Simulation summary

* AgCu3 (space group R-3m), (11-20) surface, 4.0 Å film: r2SCAN surface formation energy 1.4 J m⁻²
* Sr2As (space group I4/mmm), (100) surface, 9.5 Å film: PBEsol+D3(BJ) (remark: doubtful: it includes the strain energy of another functional's geometry) surface formation energy 0.7 J m⁻²
* Pb4SnS5(110) surface (space group I4/m, #87), film thickness 6.6 Å: WC (remark: doubtful: it includes the strain energy of another functional's geometry) surface formation energy 0.4 J m⁻²
* Sc4IrCoNi2(11-20) surface (space group R-3m, #166), film thickness 4.4 Å: r2SCAN+rVV10 surface formation energy 1.7 J m⁻²
* LuLaO2(11-20) surface (space group R-3m, #166), film thickness 10.1 Å: PBEsol surface formation energy 1.5 J m⁻²
* TiPtAu(110) surface (space group I4mm, #107), film thickness 11.8 Å: r2SCAN surface formation energy 1.5 J m⁻²
* Li2CdSiS4(100) surface (space group I-4, #82), film thickness 8.4 Å: HISS (remark: doubtful: it includes the strain energy of another functional's geometry) surface formation energy 0.6 J m⁻²
* SrMgAu5(100) surface (space group I-4m2, #119), film thickness 10.7 Å: PET-OMAD-S (machine-learned potential) surface formation energy 1.0 J m⁻²
* Sc4RhPd2Ga (space group R-3m), (10-10) surface, 4.0 Å film: HISS (remark: doubtful: it includes the strain energy of another functional's geometry) surface formation energy 1.5 J m⁻²
* LaPdCuSn2 (space group P21/m), (100) surface, 9.1 Å film: LDA (remark: doubtful: it includes the strain energy of another functional's geometry) surface formation energy 1.2 J m⁻²
* Sr5Si4(010) surface (space group C2/m, #12), film thickness 4.8 Å: PBEsol surface formation energy 0.7 J m⁻²
* CaNiCN(100) surface (space group P4/nmm, #129), film thickness 5.1 Å: PBEsol surface formation energy 1.6 J m⁻²
* Cd2Zn3S2Te3(11-20) surface (space group R3m, #160), film thickness 6.3 Å: HSE06 surface formation energy 0.2 J m⁻²
* Au4AgSn(010) surface (space group C2/m, #12), film thickness 13.2 Å: r2SCAN+SOC (remark: doubtful: it includes the strain energy of another functional's geometry) surface formation energy 1.0 J m⁻²
* ScAsTe(100) surface (space group P4/nmm, #129), film thickness 9.7 Å: r2SCAN surface formation energy 0.9 J m⁻²
* Zr3Rh2NiGa3 (space group P-62m), (10-10) surface, 18.5 Å film: PBEsol surface formation energy 2.2 J m⁻²
* Ti3Pt2NiGe3(11-20) surface (space group P3m1, #156), film thickness 6.2 Å: PBEsol surface formation energy 2.2 J m⁻²
* Zr2NiGe2 (space group C2/m), (010) surface, 7.9 Å film: PET-OMat-S (machine-learned potential) surface formation energy 1.9 J m⁻²
* TiNiAl2(001) surface (space group Cmcm, #63), film thickness 15.6 Å: HSE06 (remark: doubtful: it includes the strain energy of another functional's geometry) surface formation energy 2.4 J m⁻²
* CaSe2O5 (calcium diselenite) (space group C2/c, #15), (001) slab, film thickness 13.4 Å: r2SCAN surface formation energy 0.3 J m⁻²
* TaAgS2(10-10) surface (space group P6_3/mmc, #194), film thickness 5.7 Å: PBEsol surface formation energy 1.1 J m⁻²
* CaCdPb(10-10) surface (space group P-62m, #189), film thickness 20.0 Å: PBEsol surface formation energy 0.8 J m⁻²
* Y4SiGeS2 (space group I-4m2), (100) surface, 14.1 Å film: r2SCAN+SOC (remark: doubtful: it includes the strain energy of another functional's geometry) surface formation energy 0.8 J m⁻²
* Ni3Ge2(0001) surface (space group R-3m, #166), film thickness 18.3 Å: PET-OMat-S (machine-learned potential) surface formation energy 1.3 J m⁻²
* Ba2CoB2O6(010) surface (space group C2/m, #12), film thickness 7.9 Å: PBEsol (remark: not the ground state) surface formation energy 0.9 J m⁻²
* LaIrAs2 (space group R-3m), (11-20) surface, 8.1 Å film: PET-OMat-S (machine-learned potential) surface formation energy 0.9 J m⁻²
* PdSnS (space group Pca21), (010) surface, 6.1 Å film: r2SCAN surface formation energy 1.0 J m⁻²
* Mg2Cd2STe3(010) surface (space group Cm, #8), film thickness 6.7 Å: PBEsol surface formation energy 0.4 J m⁻²
* MnCo5 (space group P4/mmm), (110) surface, 5.2 Å film: PET-OMat-S (machine-learned potential) surface formation energy 2.5 J m⁻²
* BaAg(010) surface (space group Pnma, #62), film thickness 4.9 Å: LDA (remark: doubtful: it includes the strain energy of another functional's geometry) surface formation energy 0.6 J m⁻²
* InP (indium phosphide), (110) slab, film thickness 6.2 Å: PBEsol surface formation energy 0.7 J m⁻² [experimental value: surface energy 0.86 J/m² ((110) face, fracture surface energy)]
* EuNiSi2(001) surface (space group Cmcm, #63), film thickness 4.0 Å: HSE06 (remark: not the ground state; doubtful: it includes the strain energy of another functional's geometry) surface formation energy 1.2 J m⁻²